wurtzite AlN (P6$_3$mc), $\mathrm{Cr_{Al}}$ by DD-RSH-CAM (remark: this method missed its lab check on levels) → emission bandwidth at room temperature for electron capture by a center of charge +1 0.78 eV
GaAl$_7$N$_8$ (Cm), $\mathrm{Ni_{Ga}}$, alloy with ordered site occupancies by HSE06 (remark: this method missed its lab check on levels) → emission bandwidth at room temperature for electron capture by a center of charge 0 0.58 eV
baddeleyite-type HfO$_2$, $\mathrm{Ba_{Hf}}$ by DD-RSH-CAM → emission bandwidth at room temperature for electron capture by a center of charge -1 0.85 eV
3C-SiC (F$\bar{4}$3m), $\mathrm{La_{Si}}$ by HSE06 (remark: not checked against measurements) → PL band width W(300 K) for hole capture by the -1 state 0.45 eV
diamond cubic Si (Fd-3m), interstitial Fe by HSE06 (remark: a lower state may be missing; this method missed its lab check on levels) → PL band width W(300 K) for hole capture by the 0 state 0.19 eV
tetragonal ZrO$_2$, $\mathrm{Co_{i}}$ by HSE06 (remark: a lower state may be missing; this method missed its lab check on levels) → PL band width W(300 K) for hole capture by the +1 state 0.62 eV
wurtzite GaN (P63mc), interstitial Mn by HSE06 (remark: a lower state may be missing; this method missed its lab check on levels) → PL band width W(300 K) for hole capture by the +1 state 0.76 eV
ScAl$_7$N$_8$ (Cm), $\mathrm{Ag_{Sc}}$, alloy with ordered site occupancies by DD-RSH-CAM → emission bandwidth at room temperature for electron capture by a center of charge -1 0.54 eV
cristobalite-like GeSe$_2$ (I$\bar{4}$2d), $\mathrm{Sb_{Ge}}$ by HSE06 (remark: a charge may not be stable; this method missed its lab check on levels) → emission bandwidth at room temperature for electron capture by a center of charge 0 0.39 eV
normal spinel MgAl$_2$O$_4$, $\mathrm{Cu_{Mg}}$ by DD-RSH-CAM (remark: this method missed its lab check on levels) → PL band width W(300 K) for hole capture by the -1 state 0.77 eV
wurtzite BeO (P6$_3$mc), $\mathrm{B_{O}}$ by HSE06 → PL band width W(300 K) for hole capture by the -1 state 0.94 eV
hexagonal CdSe, $\mathrm{Ru_{Cd}}$ by DD-RSH-CAM → emission bandwidth at room temperature for electron capture by a center of charge +1 0.27 eV
tausonite (SrTiO$_3$), $\mathrm{Cu_{Sr}}$ by HSE06 (remark: this method missed its lab check on levels) → emission bandwidth at room temperature for electron capture by a center of charge +1 0.76 eV
zincblende BP (F$\bar{4}$3m), $\mathrm{Ti_{B}}$ by DD-RSH-CAM (remark: this method missed its lab check on levels) → PL band width W(300 K) for hole capture by the 0 state 0.29 eV
zincblende GeSi (F$\bar{4}$3m), $\mathrm{Li_{Si}}$ by DD-RSH-CAM → emission bandwidth at room temperature for electron capture by a center of charge 0 0.19 eV
tetragonal BaTiO$_3$ (P4mm), $\mathrm{H_{O}}$, lattice site of multiplicity 1 and Wyckoff letter b, bonded to 2 Ti, bond lengths averaging 2.05 Å by HSE06 (remark: the perfect host is probably unstable at 0 K; this method missed its lab check on levels) → PL band width W(300 K) for hole capture by the 0 state 0.71 eV
cubic Dy$_2$O$_3$, $\mathrm{F_{i}}$ by HSE06 (remark: a lower state may be missing; this method missed its lab check on levels) → emission bandwidth at room temperature for electron capture by a center of charge 0 0.66 eV
rutile SnO$_2$ (P4$_2$/mnm), $\mathrm{Ba_{Sn}}$ by DD-RSH-CAM → PL band width W(300 K) for hole capture by the -1 state 0.62 eV
InAl$_7$N$_8$ (Cm), $\mathrm{P_{N}}$, ordered compound, not a random alloy, Wyckoff site 2a, 4 × Al at d$_{avg}$ = 1.94 Å by DD-RSH-CAM → emission bandwidth at room temperature for electron capture by a center of charge +1 0.59 eV
rhombohedral YOF, $\mathrm{W_{Y}}$ by HSE06 → PL band width W(300 K) for hole capture by the +1 state 0.79 eV
bixbyite In2O3 (Ia-3), Mo on In's site, on the 24d site with 6 O neighbours at a mean 2.19 Å by HSE06 (remark: a lower state may be missing) → PL band width W(300 K) for hole capture by the +2 state 0.65 eV
tetragonal PbTiO$_3$ (P4mm), $\mathrm{Ta_{Ti}}$ by DD-RSH-CAM (remark: this method missed its lab check on levels) → PL band width W(300 K) for hole capture by the 0 state 0.67 eV
HfZrO4 (Cmmm), Sc on Hf's site by DD-RSH-CAM (remark: a lower state may be missing; this method missed its lab check on levels) → emission bandwidth at room temperature for electron capture by a center of charge 0 0.78 eV
ZrSiO$_4$ (I4$_1$/amd), $\mathrm{Er_{Zr}}$ by DD-RSH-CAM (remark: a lower state may be missing; a charge may not be stable; this method missed its lab check on levels) → emission bandwidth at room temperature for electron capture by a center of charge 0 0.84 eV
cubic CdS (F$\bar{4}$3m), $\mathrm{Mo_{Cd}}$ by DD-RSH-CAM → PL band width W(300 K) for hole capture by the +1 state 0.46 eV
LiNbO3-type LiTaO$_3$, $\mathrm{W_{Ta}}$ by HSE06 (remark: a less sure level) → PL band width W(300 K) for hole capture by the 0 state 0.74 eV
C (Fd-3m), Ni on C's site by HSE06 (remark: this method missed its lab check on levels) → emission bandwidth at room temperature for electron capture by a center of charge +1 0.40 eV
zincblende ZnS, $\mathrm{As_{S}}$ by DD-RSH-CAM (remark: this method missed its lab check on levels) → emission bandwidth at room temperature for electron capture by a center of charge 0 0.41 eV
Zn2SnO4 (P4122), Bi on Sn's site by HSE06 (remark: a charge may not be stable; this method missed its lab check on levels) → PL band width W(300 K) for hole capture by the 0 state 0.68 eV
YAl$_3$N$_4$ (Cm), $\mathrm{W_{Y}}$, alloy with ordered site occupancies by HSE06 → emission bandwidth at room temperature for electron capture by a center of charge +3 0.63 eV
rutile MgF$_2$ (P4$_2$/mnm), $\mathrm{Cl_{F}}$ by HSE06 → emission bandwidth at room temperature for electron capture by a center of charge +1 0.75 eV
anatase TiO$_2$, $\mathrm{Mn_{Ti}}$ by HSE06 (remark: this method missed its lab check on levels) → PL band width W(300 K) for hole capture by the -1 state 0.74 eV